{"formula": "beta-Si3N4", "case": "P atom occupying a Si lattice site adjacent to a Ge atom occupying a Si lattice site (P_Si–Ge_Si), charge 0, spin 1/2, about C1 symmetry, nucleus: N with 2 Si at 1.66 to 1.69 Å and 1 Ge at 1.88 Å, 1.88 Å from the atom with the most spin", "xc": "HSE06 hybrid DFT", "remark": "this charge is never the stable one", "isotropic hyperfine parameter A_iso of ¹⁴N [MHz]": 77.4, "nitrogen-14 anisotropic hyperfine parameter (A∥ − a)/2 [MHz]": 6.48, "CQ(¹⁴N) [MHz]": -2.05, "η": 0.32, "spin density integrated over the atom's Voronoi cell [electrons]": 0.148, "atomic s spin population ρs (PAW sphere) [electrons]": 0.025}
{"formula": "zincblende InP", "case": "P-site vacancy adjacent to a Sn atom occupying an In lattice site (V_P–Sn_In), charge 0, atom: P with 3 In at 2.56 to 2.57 Å and 1 Sn at 2.64 Å, 2.6 Å from the defect", "xc": "r²SCAN ΔSCF", "remark": "such values missed their lab check, which had only other elements; one k-point can split like atoms by about 0.3 eV", "P 2p core-level shift relative to the perfect crystal [eV]": -0.03, "initial-state contribution to the P 2p core-level shift relative to the perfect crystal [eV]": 0.04, "final-state contribution to the P 2p core-level shift relative to the perfect crystal [eV]": -0.07}
{"formula": "O abstraction from HCOOH* forming CHOH* and O* on Ru(10-15) functionalized with 1.8 acac per nm²", "case": "1.69 nm² cell, acac: acetylacetonate", "xc": "rev-vdW-DF2", "remark": "the barrier may be far too high, as the path may not begin at the reactant's lowest pose; the barrier may be too low, as DFT didn't follow the whole path", "length of the breaking O-C bond in the transition state [Å]": 1.92, "magnitude of the imaginary vibrational wavenumber at the saddle point, slab kept rigid [cm-1]": 227, "Bader charge on the adsorbate in the transition state (net) [e]": -0.58, "zero-point vibrational energy correction to the forward reaction barrier [eV]": -0.03}
{"formula": "InGaZnO4", "sg": "P2/m", "case": "F at an interstitial site adjacent to a F atom occupying an O lattice site (F_i–F_O), ordered-cation cell, O site, neighbours 2 Ga + 2 Zn, d_avg = 1.99 Å, M = 2 μB (q = +2), M = 1 μB (q = +1), metastable at q = +1", "xc": "HSE06 hybrid DFT", "total mass-weighted distortion ΔQ (+2/+1) [amu^½ Å]": 3.30, "maximum atomic displacement between charge states +2 and +1 [Å]": 0.21}
{"formula": "α-cristobalite SiO2(101) slab bearing 4.9 single silanols (≡Si-OH) per square nanometer of surface", "case": "band of the Si-O stretch of OH bonded to Si and Zr (one mode per cell) at the reacting site before the step Zr-O-H* + HfCl4 → Zr-O-HfCl3* + HCl (earlier: ZrCl4 binds at O-H and loses Cl as HCl, then H2O replaces the grafted group's Cl with OH, releasing HCl (three times)), in-plane cell area of 1.6 nm²", "xc": "rev-vdW-DF2", "mean bond distance of the stretching bonds [Å]": 1.679}
{"formula": "ferroelectric orthorhombic HfO2", "case": "Sr atom occupying a Hf lattice site (Sr_Hf), charge -1, spin 1/2, about C1 symmetry, nucleus: Hf with 7 O at 2.04 to 2.25 Å, 3.11 Å from the atom with the most spin", "xc": "HSE06 hybrid DFT", "remark": "this charge is never the stable one; the electron may be partly the host's own; the isotropic part lacks core polarization", "isotropic hyperfine coupling constant of ¹⁷⁷Hf [MHz]": -6.06, "¹⁷⁷Hf dipolar HFC A_dip (A∥ = A_iso + 2A_dip) [MHz]": -0.26}
{"formula": "BP (F-43m) with Si on 3.12% of the P sites (1.3×10²¹ cm⁻³)", "case": "periodic array of neutral dopants, at the undoped r2SCAN lattice, no spin-orbit coupling", "xc": "r2SCAN meta-GGA", "remark": "not checked against measurements", "theoretical undoped host band gap [eV]": 1.411}
{"formula": "In(CH3O)2F···CH3OH precursor complex on the gas-phase protolysis pathway to In(CH3O)3 + HF", "case": "S = 0", "xc": "ωB97X-D3(BJ)", "H–F distance (bond formed in the reaction) [Å]": 2.20, "Mayer bond index of the H-F bond that the reaction creates": 0.04}
{"formula": "hydroxylated monoclinic ZrO2(-111), with 4.5 bridging OH per nm²", "case": "C atom (bonded to 3 H and O; one of 3 alike) of intact adsorbed Si(nPr)(OMe)3, coverage 0.75 per nm²", "xc": "r²SCAN ΔSCF on r²SCAN+rVV10 geometries", "remark": "its lab check passed, but had no case like this; a bond of the surface opens", "C 1s binding energy (referenced to the vacuum level of the adsorbate-free surface, calibrated to one measured line) [eV]": 291.70}
{"formula": "interstitial H in amorphous In2O3 (in cells of 150 atoms)", "case": "avg. over O positions bonded to 3 In", "xc": "r2SCAN meta-GGA", "remark": "a learned potential made the glass; not checked against measurements", "energy referenced to the average over O sites, charge +1 [eV]": -0.29}
{"formula": "gas-phase conversion of Si(CH3)2(OH)2 to Si(CH3)(OH)3 via protonolysis by H2O with release of CH4", "xc": "transition-state theory with Eckart tunneling on PW6B95-D3(BJ)//ωB97X-D3(BJ)", "remark": "the same calculation in ωB97M-V missed its lab check on rates", "base-10 logarithm of the limiting high-pressure rate constant k∞ in cm³ molecule⁻¹ s⁻¹ at 100 °C": -37.6, "base-10 logarithm of the limiting high-pressure rate constant k∞ in cm³ molecule⁻¹ s⁻¹ at 200 °C": -32.8, "base-10 logarithm of the limiting high-pressure rate constant k∞ in cm³ molecule⁻¹ s⁻¹ at 300 °C": -29.7, "base-10 logarithm of the limiting high-pressure rate constant k∞ in cm³ molecule⁻¹ s⁻¹ at 400 °C": -27.4}
{"formula": "SiH2(SiH3)-H + H2O2 + HF reaction in water oxidizing the Si-H bond (silicon cluster model)", "case": "3 additional explicit water molecules, 1 M preassociated etchant, stepwise oxidation", "xc": "B3LYP-D4/C-PCM", "remark": "this method missed its lab check", "free energy rise between the two structures that determine the ωB97M-V barrier (25 °C) [kJ/mol]": 148.4}
{"formula": "gas-phase oxygen transfer Mo(EtCp)2 + N2O → MoO(EtCp)2 + N2", "xc": "ωB97X-D3(BJ)", "standard entropy of activation at 298 K (p° = 1 bar) on the triplet surface with respect to infinitely separated reactants [J/(mol K)]": -165.3, "change in zero-point energy on going from the free reactants to the triplet transition state [kJ/mol]": -1.6}
{"formula": "Mg3CdTe4", "sg": "P-43m", "case": "Zr atom occupying a Mg lattice site (Zr_Mg), ordered alloy", "xc": "r²SCAN+rVV10", "net atomic charge of Zr from Bader analysis, defect charge state +2 [e]": 1.82, "net atomic charge of Zr from Bader analysis, defect charge state +1 [e]": 1.60, "net atomic charge of Zr from Bader analysis, defect charge state 0 [e]": 1.29}
{"formula": "reaction Ru(Me-amd)2(CO)2* + H* → Ru(Me-amd)(CO)2* + HMe-amd* on Ru/Si-terminated CsCl-type RuSi(110)", "case": "HMe-amd: N,N'-dimethylacetamidine, Me-amd: N,N'-dimethylacetamidinate", "xc": "harmonic transition-state theory on optB88-vdW//rev-vdW-DF2", "remark": "the same calculation in rev-vdW-DF2 missed its lab check on barriers; the saddle is only one stage's, and another may be higher; the barrier may be far too high, as the path may not begin at the reactant's lowest pose; DFT didn't follow the whole path", "log10 k_fwd (s⁻¹ per site, unit coverages) at 200 °C": 8.1, "log10 k_fwd (s⁻¹ per site, unit coverages) at 300 °C": 9.2, "log10 k_fwd (s⁻¹ per site, unit coverages) at 400 °C": 9.9}
{"formula": "Al(CH3)Cl2 adsorbed on Co(0001)", "xc": "r²SCAN+rVV10//rev-vdW-DF2", "remark": "the same calculation in rev-vdW-DF2 missed its lab check on binding energies; a bond is so stretched that an adsorbate may be little more than its pieces; some starts fell apart, so it may be short-lived", "harmonic Gibbs free energy of adsorption at 10 Pa and 200 °C [eV]": -0.77, "harmonic Gibbs free energy of adsorption at 10 Pa and 300 °C [eV]": -0.52, "harmonic Gibbs free energy of adsorption at 10 Pa and 400 °C [eV]": -0.27}
{"formula": "Te-site-doped ZnTe (F-43m) with 5.6×10²⁰ N atoms per cm³ (3.12% of that sublattice)", "case": "neutral dopants in a periodic supercell, undoped r2SCAN+rVV10 lattice parameters", "xc": "r2SCAN meta-GGA", "remark": "the same calculation in HSE06 missed its lab check", "spin-orbit-induced change in the Drude effective mass of the dopant-free host with the same number of holes in rigid bands [%]": 13}
{"formula": "single Cu adatom on Al(111) with Sn in a quarter of its top layer", "xc": "r²SCAN+rVV10", "remark": "the adatom is metastable, as it's lower once it enters or rearranges the surface; the added element's arrangement is assumed", "shortest interatomic distance to Al at the equilibrium adsorption site (lowest in energy) [Å]": 2.38, "zad − z_top(clean) at the lowest-energy site [Å]": 0.62, "magnitude of the Hirshfeld atomic spin population N↑ − N↓ of the adatom at the minimum-energy site [μB]": 0.00}
{"formula": "H-terminated Ge(100)-(2×1) with one H per dimer atom", "case": "reaction Ge-H* + AlMe3 → Ge-Me* + AlHMe2 (ligand's swap with surface hydrogen), A = 1.28 nm² per surface cell", "xc": "rev-vdW-DF2//r²SCAN+rVV10", "remark": "not checked against measurements", "barrier height referenced to the adsorbed state [eV]": 0.93, "ETS relative to separated reactants [eV]": 0.41, "barrier for the back reaction of the adsorbed products [eV]": 0.80, "overall energy barrier including desorption (largest rise from any state to a later one) [eV]": 0.93}
{"formula": "HfSiO4", "sg": "I41/amd", "case": "O-site vacancy adjacent to a B atom occupying a Si lattice site (V_O–B_Si), charge +2, spin 1/2, about Cs symmetry, nucleus: O with 1 B at 1.34 Å and 2 Hf at 2.19 to 2.31 Å, 2.39 Å from the atom with the most spin, mean of 2 alike", "xc": "HSE06 hybrid DFT", "¹⁷O Fermi contact term [MHz]": -4.63, "axial component of the ¹⁷O hyperfine tensor, (A∥ − A_iso)/2 [MHz]": -11.7, "¹⁷O quadrupole coupling constant [MHz]": -3.22, "η": 0.40, "spin density integrated over the atom's Voronoi cell [electrons]": 0.065, "atomic s spin population ρs (PAW sphere) [electrons]": 0.001}
{"formula": "HfN", "sg": "Fm-3m", "case": "Cd diffusion by exchange with a vacancy, on the Hf sublattice, in a pair with one Hf vacancy", "xc": "optB86b-vdW on r²SCAN geometries", "remark": "the same calculation in r2SCAN missed its lab check", "activation energy of diffusion at a fixed vacancy concentration [eV]": 4.25}
{"formula": "quartz-type GeO2", "case": "Mg atom occupying a Ge lattice site (Mg_Ge), charge +2, spin 2, about C1 symmetry, nucleus: Ge with 4 O at 1.72 to 1.82 Å, 4.24 Å from the atom with the most spin", "xc": "DD-PBE0 on HSE06 geometries", "remark": "a lower, rearranged state exists; the ground state is unsure", "germanium-73 quadrupole coupling constant (QCC) [MHz]": -40.5, "spin density integrated over the atom's Voronoi cell [electrons]": -0.008}
{"formula": "amorphous multicomponent oxide with In, Ga and Zn cations in a mole ratio of 1:3:6", "case": "O atom (bonded to 1 In, 2 Ga and 1 Zn; 3.62 Å from the defect) at interstitial H (charge +1; as a hydroxyl; nearest metals Zn at 2.4 Å, Zn at 2.4 Å, Zn at 2.5 Å, In at 2.8 Å and Ga at 2.8 Å)", "xc": "r2SCAN meta-GGA", "remark": "not checked against measurements; a learned potential made the glass; includes a lasting rearrangement of the glass; without the cell's charged background, about 0.2 eV higher per unit of positive charge; with the core hole its sign may differ", "initial-state O 1s binding energy relative to the average for oxygen in the defect-free film [eV]": 0.25, "initial-state oxygen 1s core-electron binding energy minus that of the same atom without the defect [eV]": 0.06}
{"formula": "ZnF2(110) surface with one added formula unit of ZnF2", "case": "ligand transfer F* + AlCl(CH3)2 → Cl* + AlF(CH3)2, which hands Cl to the added Zn atom (originally bonded to 5 F), surface area of 1.65 nm² per cell", "xc": "transition-state theory on rev-vdW-DF2//r²SCAN+rVV10", "remark": "r2SCAN+rVV10 missed its lab check on barriers; a higher saddle may lie on the way; the products lie above the transition state", "base-10 logarithm of the forward rate constant in s⁻¹ at 150 °C, with the adsorbed state as the initial state": 10.2, "base-10 logarithm of the forward rate constant in s⁻¹ at 250 °C, with the adsorbed state as the initial state": 10.8, "base-10 logarithm of the forward rate constant in s⁻¹ at 350 °C, with the adsorbed state as the initial state": 11.3}